Computed values

VTa4C5 (space group C2/m)
functional: DFT-r2SCAN
lattice parameter a: 10.38 angstrom
b: 3.123 angstrom
c: 7.658 angstrom
crystallographic density D_x: 12.82 g/cm^3
mean nearest-neighbour distance: 2.164 angstrom
angle between the a and c axes of the conventional cell: 119.4 °